First-principles data

Within LAK on r2SCAN geometries, an O atom (bonded to 2 In, 1 Ga and 1 Zn at 1.86 to 2.27 Å) in InGaZnO4 (amorphous) (defect-free, quenched sample 1) (remark: such values missed their lab check; a learned potential made the glass) is found to have a ¹⁷O NMR quadrupolar coupling parameter C_Q of 1.73 MHz.